ωB97X-D3(BJ) run on gaseous Co(CO)2(NO)⁺, doublet, cation of: dicarbonyl(nitrosyl)cobalt finished: stockholder (Hirshfeld) charge on Co = 0.34 e, Hirshfeld group charge per coordinated carbonyl = 0.21 e, Hirshfeld charge on the nitrosyl ligand = 0.23 e, Hirshfeld Nα − Nβ for the Co atom = 1.78, Hirshfeld α − β electron population per carbonyl ligand = 0.01, Hirshfeld spin population on the nitrosyl ligand = -0.79
RPBE run on θ-tantalum nitride, B-on-N substitution (remark: not checked against measurements) finished: lowest eigenvalue of the elastic dipole tensor (positive for lattice expansion) = 5.4 eV, median of the three elastic dipole tensor eigenvalues (positive when the crystal tends to expand) = 8.5 eV, P1 (elastic dipole principal values ordered P1 ≥ P2 ≥ P3, positive for dilatation of the crystal) = 8.5 eV
PBEsol ΔSCF on r2SCAN+rVV10 geometries run on amorphous Al2O3 surface at a coverage of 7.2 OH per nm², F atom (bonded to Hf, and to Al of the surface) of intact adsorbed HfF4, coverage 0.90 per nm² (remark: its lab check passed, but had no case like this; one small patch, and a learned potential made the glass; the surface is metastable, as it has a lower form; a bond of the surface opens) finished: F 1s core ionization energy (relative to the vacuum level of the surface with no adsorbate, calibrated using one experimental peak) = 690.19 eV
optB88-vdW//rev-vdW-DF2 run on the reaction MoO(Cp)* → Mo(Cp)* + O* on Mo(111) (remark: the same calculation in rev-vdW-DF2 missed its lab check) finished: activation energy from the adsorbed reactant = 0.54 eV
r2SCAN + SOC + Boltzmann transport with a constant relaxation time run on TiNiSi-type ScRuSi, r2SCAN structure, axes b < a < c (remark: the same calculation in r2SCAN missed its lab check on Hall coefficients for a constant mean free path; so anisotropic that a polycrystal's value can lie far from the mean) finished: ordinary Hall coefficient for B ∥ a and ωcτ ≪ 1 at 295 K (RH < 0 for electrons) = 1.45 ×10⁻¹⁰ m³/C, 295 K ordinary Hall coeff. (low field, B along b, − for electrons, + for holes) = 2.47 ×10⁻¹⁰ m³/C, low-field ordinary Hall coefficient RH at 295 K for B ∥ c = 4.19 ×10⁻¹⁰ m³/C, low-field ordinary Hall constant at 295 K, averaged over field directions (positive if hole-like) = 2.70 ×10⁻¹⁰ m³/C
B2GP-PLYP-D3(BJ)//ωB97X-D3(BJ) run on reaction PtCl2(g) → PtCl(g) + Cl(g) (remark: not checked against measurements) finished: bond dissociation energy (BDE) at 0 K = 3.49 eV
r²SCAN run on a-In–Ga–Zn–O with cation ratio In:Ga:Zn = 3:2:1, O atom (bonded to 3 In and 1 Ga; 2.58 Å from the defect) (the lower in shift of 2 such) at an O vacancy holding one H (charge +1; as H on metal; the missing O was bonded to 2 In and 2 Ga; nearest metals Ga at 2.1 Å, In at 2.2 Å, In at 2.2 Å, Ga at 2.4 Å and In at 3.5 Å) (remark: not checked against measurements; a learned potential made the glass; without the cell's charged background, about 0.2 eV higher per unit of positive charge; with the core hole its sign may differ) finished: O 1s BE shift (initial state only) vs. mean O BE of the defect-free film = 0.46 eV, defect-induced initial-state shift in the O 1s binding energy of the same atom = 0.37 eV
r2SCAN+rVV10 run on 2H-molybdenum disulfide [P63/mmc], Na-on-Mo substitution finished: nearest-neighbour Na–S distance, charge state 0 = 2.54 angstrom, Δr(Na) from the lattice site, q = 0 = 0.04 angstrom
transition-state theory on r2SCAN+rVV10 run on amorphous SiO2 with 4.1 OH per nm², reaction O-H* + RuCp2 → O-Ru(C5H5)* + CpH (RuCp2 = bis(cyclopentadienyl)ruthenium) at a full inhibitor layer of trimethoxy(propyl)silane (bound by Si(nPr)(OMe)3 + H* → SiC5H13O2* + CH4O; 2.8 per nm²), 1.45 nm² cell, gas at 10 Pa (remark: not checked against measurements; from a constrained structure, not a true saddle; one patch of a glass that a learned potential made; the final products' energy is unknown; the slab has a lower form; with estimated vibrations) finished: lg(r_net / s⁻¹) per site, competing pathways excluded, T = 150 °C = -61.0, lg(r_net / s⁻¹) per site, competing pathways excluded, T = 250 °C = -49.5, lg(r_net / s⁻¹) per site, competing pathways excluded, T = 350 °C = -41.7
LAK on r2SCAN+rVV10 geometries run on 2H-MoSe2 (P63/mmc) with 6.25% of the Se atoms replaced by Cl (2.0×10²¹ cm⁻³), bulk layered crystal, periodic array of neutral dopants, at the undoped r2SCAN+rVV10 lattice, no spin-orbit coupling (remark: not checked against measurements; its carriers are neither clearly free nor bound) finished: energy of the conduction valley at 0.25 of the way from K to H relative to the band edge (undoped host) = 0.172 eV, depth of the valence valley at K below the valence band edge (undoped host) = 0.315 eV, change on doping in the depth of the valence valley at K below the valence band edge = -0.034 eV
ωB97M-V//ωB97X-D3(BJ) run on gaseous ZrEtCl, name: chloro(ethyl)zirconium (remark: the singlet is spin-contaminated, so the true gap may differ much; a ground state's spin is unsure) finished: ΔE_elec(singlet − triplet) = 0.05 eV
rev-vdW-DF2//r2SCAN+rVV10 run on hydrogen-passivated silicon (001) 2×1 surface having SB steps with rebonded edge atoms, reaction SiH2(g) + H* → SiH3* (insertion in a surface bond) at a surface Si atom that is rebonded to a step, 4.73 nm² cell (remark: not checked against measurements; a structure isn't fully relaxed) finished: reaction energy relative to the separated reactants = -2.75 eV
PBE0-D3(BJ)//ωB97X-D3(BJ) run on gas-phase ion-pair dissociation e⁻ + SnH3Br → SnH2Br⁺ + H⁻ + e⁻ (remark: not checked against measurements) finished: thermochemical threshold at 0 K = 10.15 eV
scalar-relativistic CCSD(T) run on two-atom system of uncharged Cr and Ba in free space, lowest electronic state found, relative to the separate atoms (remark: not checked against measurements) finished: pair potential V(r) at r = 0.9 Å = 257.7 eV, pair potential V(r) at r = 1 Å = 161.7 eV, pair potential V(r) at r = 1.1 Å = 104.8 eV, pair potential V(r) at r = 1.2 Å = 69.72 eV, pair potential V(r) at r = 1.3 Å = 45.89 eV, pair potential V(r) at r = 1.4 Å = 30.41 eV
rev-vdW-DF2//r2SCAN+rVV10 run on H-precovered Si0.5Ge0.5(001)-(2×1), reaction site excepted, under −2.0% epitaxial strain to match Si, reaction Si2H6(g) → SiH3* + SiH3* (dissociative adsorption) at the two atoms of one dimer (bare Ge and bare Ge), 2.36 nm² cell (remark: r2SCAN+rVV10 missed its lab check on barriers; one random arrangement of the alloy) finished: activation energy from the adsorbed state = 0.48 eV, ΔE‡ measured from the infinitely separated reactants = 0.07 eV, backward reaction barrier = 1.86 eV, overall energy barrier (largest rise from any state to a later one) = 0.48 eV
LAK + Landauer transport run on silicon at the Σ13 (320) symmetric tilt boundary about the [001] axis in fcc copper, substituting for Cu, 4.34 solute atoms per nm² (remark: the same calculation in r2SCAN missed its lab check on pure metals' clean boundaries; may not be converged) finished: excess specific resistance relative to the clean boundary = 0.232 fΩ m², resistance–area product (RA) = 0.352 fΩ m², electron reflection coefficient R (mean) = 29.0 %, area-normalized Landauer conductance = 0.8246 ×10¹⁵ S/m²
detailed balance with unit sticking on rev-vdW-DF2 run on C2H2 adsorbed on Si-terminated Mo3Si(110) (remark: this method missed its lab check on binding energies) finished: log10(k_des/s⁻¹) at 200 °C = -6.9, log10(k_des/s⁻¹) at 300 °C = -2.8, log10(k_des/s⁻¹) at 400 °C = 0.1
rev-vdW-DF2 run on reaction Ru(acac)3(g) + 3/2 Al(CH3)3(g) → Ru(s) + 3/2 Al(acac)(CH3)2(g) + 15/4 C2H4(g) + 3/2 CO2(g), acac: acetylacetonate (remark: this method missed its lab check, putting depositions too far uphill) finished: reaction energy from total electronic energies = -1.26 eV, free energy of reaction, ΔGr, at 200 °C and a partial pressure of 1 bar for each gas = -4.45 eV, free energy of reaction, ΔGr, at 300 °C and a partial pressure of 1 bar for each gas = -5.06 eV, free energy of reaction, ΔGr, at 400 °C and a partial pressure of 1 bar for each gas = -5.66 eV
r²SCAN run on IGZO (InGaZnO4) [P2/m], interstitial H paired with an Al-on-Ga substitution, Ga and Zn ordered in rows, charge +1, C1 but nearly Cs symmetry, atom: the defect's Al, with 5 O and 1 H as neighbours finished: maximum eigenvalue of the atom's 3×3 on-site Hessian block (all other atoms frozen) = 27.5 eV/Å², on-site force constant along the intermediate principal axis (all other atoms fixed) = 24.2 eV/Å², on-site force constant along the softest direction (all other atoms fixed) = 12.2 eV/Å²
rev-vdW-DF2 with HSE06 band edges run on ferroelectric lithium tantalate [R3c], interstitial N, with the pure elements as reservoirs (remark: a lower state may be missing; not checked against measurements) finished: defect formation energy E^f for a mid-gap Fermi level = 4.28 eV, favoured charge state with the Fermi energy at the middle of the band gap = 0.00 e
r2SCAN+rVV10 run on polar orthorhombic (Pca21) HfO2 with Y on 6.25% of the cation sites and Nb on 6.25% of the cation sites, (001) film at 0% biaxial strain, one quasi-random Hf28Y2Nb2O64 cell finished: effective CN of Y = 6.8, mean bond length of yttrium atoms = 2.257 angstrom, effective CN of Hf = 6.7, mean bond length of hafnium atoms = 2.131 angstrom, effective CN of Nb = 6.5, mean bond length of niobium atoms = 2.045 angstrom
harmonic transition-state theory on optB88-vdW//rev-vdW-DF2 run on reaction of adsorbed PtCl2(CO)2 with adsorbed SiI3 to give adsorbed PtCl(CO)2 and SiClI3 on silicon-terminated PtSi(011) (lattice constants b < a < c) (remark: the same calculation in rev-vdW-DF2 missed its lab check on barriers; a bond is so stretched that an adsorbate may be little more than its pieces; a pose with a barely broken bond is lower; the path may rise further; only an estimate, as no saddle converged) finished: log₁₀(k_−1/s⁻¹), reverse step, per site with θ = 1 for each reacting adsorbate, T = 300 °C = 13.1
r2SCAN ΔSCF on HSE06 geometries run on amorphous HfO2 film on amorphous InGaZnO4, O atom (bonded to 1 Ga at 1.86 Å and 2 Zn at 1.87 to 1.90 Å; 1.2 Å into the amorphous InGaZnO4 from the interface) in a stack (remark: atoms' shifts narrowly missed their lab check; one small model of the interface) finished: core-level shift (CLS) of O 1s from its mean binding energy at interior sites of the amorphous InGaZnO4 = -0.64 eV
rev-vdW-DF2 run on N-covered CoSi(100) surface with Co/Si termination (atomic N adlayer), 1.17 nm² cell (remark: the surface itself rearranges; at best metastable in rev-vdW-DF2; may be far too high, as forms that rebuild the surface were set aside) finished: work function for an areal density of 11.1 adsorbates per nm² = 5.53 eV, average QTAIM (Bader) charge per adsorbate at 11.1 nm⁻² = -1.86 e, work function for an areal density of 12.8 adsorbates per nm² = 5.48 eV, average QTAIM (Bader) charge per adsorbate at 12.8 nm⁻² = -1.83 e